First-principles data

At the LDA level, a sheet of WMoVSe6 [Cm] (2 layers) shows a density of states within about 0.2 eV of the Fermi energy of 0.435 states/eV per atom, an electron spin polarization in an energy window around E_F of -9.04 % and a maximum spin magnetic moment on a single atom of 0.406 μ_B.